DFT results

compound  symmetry  case  theory  remark  result
Ta3Mo3C4  P4mm  neutral Mo vacancy (site 1 of 3), 40-atom cell  DFT (PBEsol)  -  electronic DOS in a window of about ±0.4 eV centered on the Fermi energy 0.511 states/eV per atom
(110)-oriented Hg2SeTe surface  I-42d  4.5 Å thin film  r2SCAN meta-GGA  -  E_vac − E_VBM 5.38 eV
(100)-oriented LaPtGa2Al surface  Imm2  12.8 Å thin film  HSE06 hybrid DFT  doubtful: it includes the strain energy of another functional's geometry  surface energy γ 1.35 J/m²
ellisite (Tl3AsS3)  -  -  DFT (PBEsol)  -  formation energy from the elements -0.29 eV atom⁻¹
(0001)-oriented Mn3Ga4 surface  R-3m  19.5 Å thin film  DFT (PBEsol)  -  avg. NN distance rNN 2.470 Å; film thickness measured between the outermost atomic centers 17.93 Å; closest atom–atom distance 2.423 Å
Y6AuAg5  P2/m  Zn_Au, 1 of 4 replaced  r2SCAN+rVV10  -  substitutional energy 1.09 eV
CoNiCu3  I4mm  -  EAM (force field)  without LO-TO splitting  maximum zone-center phonon frequency (no LO-TO splitting) 289 1/cm
(001)-oriented Rb2CoF4 surface  I4/mmm  6.8 Å thin film  DFT (PBEsol)  -  computed band-gap energy 0.00 eV
Ag5Al7  P2/m  Sn_Al (next to 7 Ag and 5 Al), 1 of 14 replaced  r2SCAN meta-GGA  -  cell length a 5.765 Å; b lattice parameter 3.976 Å; cell parameter along the c axis 9.248 Å; avg. dopant–NN distance (12 neighbors) 2.953 Å; relative change in volume per atom 2.542 %
(11-20)-oriented Co3Ni surface  R-3m  7.3 Å thin film  DFT (PBEsol)  -  surface energy γ 2.86 J/m²
CdHg2S3  I-4m2  neutral Hg vacancy, 30-atom cell  mBEEF  doubtful: the moment doesn't fit the electron count, so bands are partly filled on this k-mesh  M_tot per cell 0.874 Bohr magnetons; maximum spin magnetic moment on a single atom 0.061 Bohr magnetons
Sc8Fe2InGa5  I4/mmm  -  PET-OMat-S (machine-learned potential)  -  GH 43.63 GPa; VRH-averaged elastic modulus E 111.3 GPa; frequency of the highest optical mode at Γ in the computed cell 307.0 1/cm; mixing energy relative to Sc4FeGa3 and Sc4FeIn3 in the P4/mmm structure 6.103 meV per atom; Poisson's ratio (Voigt–Reuss–Hill average) 0.275; longitudinal wave speed cL in a polycrystal 5.178 km/s
zirconium trisulfide  P21/m  Mg_Zr, 1 of 8 replaced  DFT-LDA  doubtful: it includes the strain energy of another functional's geometry  substitutional energy 4.59 eV
2H-tantalum disulfide  -  Hf_Ta, 4.17% Hf-doped  r2SCAN+rVV10  doubtful: the cells may differ in a second way, such as a distortion that only some of them made, so their differences needn't come from the stated change  electronic DOS in a window of about ±0.4 eV centered on the Fermi energy 0.553 states/eV per atom
MnNb5Ge2  P-4m2  -  PET-OMat-S (machine-learned potential)  -  V/N 16.3 A^3/atom
FeCuAl  P4/nmm  -  r2SCAN meta-GGA  -  formation energy from the elements -0.21 eV atom⁻¹
Ni3Pd3AgBi  Amm2  -  HSE06 hybrid DFT  doubtful  mixing energy relative to Pd6AgBi and Ni6AgBi in the P4/mmm structure -124.2 meV per atom
MgZnSn2As4  I-4  -  HSE06 hybrid DFT  -  computed maximum bandgap in the neighbourhood of the Fermi energy 0.917 eV; computed highest occupied to lowest unoccupied eigenvalue gap 0.917 eV
V6IrRh3  Amm2  -  MACE-MPA-0 (machine-learned potential)  -  aggregate shear-wave velocity VS 2.518 km/s; Debye temperature from elastic wave velocities 352.4 K
Y4InSe2S  I4/mmm  -  DFT (PBEsol)  -  computed band-gap energy 0.00 eV
lithium yttrium tungstate  P2/c  Pb_Li, 1 of 4 replaced  r2SCAN meta-GGA  -  computed maximum bandgap in the neighbourhood of the Fermi energy 2.812 eV; computed highest occupied to lowest unoccupied eigenvalue gap 0.000 eV
InAlS2  C2/m  -  r2SCAN meta-GGA  -  formation energy from the elements -0.97 eV atom⁻¹
Ta13Mo3  Amm2  -  HSE12s  -  electronic DOS in a window of about ±0.4 eV centered on the Fermi energy 0.963 states/eV per atom
Pt2Ge  P31m  Be_Ge (site 1 of 2), 1 of 9 replaced  DFT (PBEsol)  -  substitutional energy -0.23 eV